Computed values

According to DFT (PBEsol), In2Pt10AsP (space group Pmmm) has a density of states within about 0.4 eV of the Fermi energy of 0.232 states/eV per atom.
At the DFT (PBEsol) level, Pd3TiSi3Ge (space group Pm) shows a density of states within about 0.4 eV of the Fermi energy of 0.483 states/eV per atom.
At the DFT (LDA) level, Ti2CTe2 (space group I4/mmm) shows a density of states within about 0.4 eV of the Fermi energy of 0.780 states/eV per atom.
At the DFT (PBEsol) level, substitutional arsenic on the silicon site (As_Si) in samarium manganese silicide (SmMn2Si2) (space group I4/mmm) (1-in-10 replacement) (remark: doubtful) shows a density of states within about 0.4 eV of the Fermi energy of 1.728 states/eV per atom and a spin polarisation near the Fermi level of 59.55 %.
At the RPBE+D3 level, neutral hydrogen in an interstitial position (H_i) in hcp Cu (supercell size: 36 atoms) shows a density of states within about 0.4 eV of the Fermi energy of 0.310 states/eV per atom.
At the DFT (LDA) level, zirconium telluride (ZrTe2) (space group P-3m1) (-0.75% biaxial strain in the (0001) plane) shows a density of states within about 0.4 eV of the Fermi energy of 0.360 states/eV per atom.
According to DFT (r2SCAN), substitutional lanthanum on the thorium site (La_Th) in ThAu2Al2 intermetallic (space group P4/nmm) (La doping level: 25%) (remark: doubtful) has a density of states within about 0.4 eV of the Fermi energy of 0.393 states/eV per atom.
At the rev-vdW-DF2 level, the neutral selenium self-interstitial (Se_i) in ZrSeTe (space group P3m1) (supercell size: 27 atoms) shows a density of states within about 0.4 eV of the Fermi energy of 0.371 states/eV per atom.
At the TPSS level, tungsten hafnium vanadium oxide (WHf2VO8) (space group C222) shows a density of states within about 0.4 eV of the Fermi energy of 0.433 states/eV per atom, a spin polarisation near the Fermi level of 80.34 % and a largest on-site spin moment of 2.012 μ_B.
According to DFT (PBE), tantalum niobium tungsten sulfide (TaNbW2S8) (space group Cmm2) has a density of states within about 0.4 eV of the Fermi energy of 0.425 states/eV per atom.
According to DFT (PBEsol), Cu3Zr2Zn intermetallic (space group P-3m1) has a density of states within about 0.4 eV of the Fermi energy of 0.645 states/eV per atom and an energy of mixing ΔE_mix (reference states: CuZr and CuZn, both in space group Pm-3m) of -53.90 meV per atom.
According to DFT (PBE), SnMnSbAsO8 (space group Cm) (remark: doubtful) has a density of states within about 0.4 eV of the Fermi energy of 0.107 states/eV per atom and a spin polarisation near the Fermi level of 53.47 %.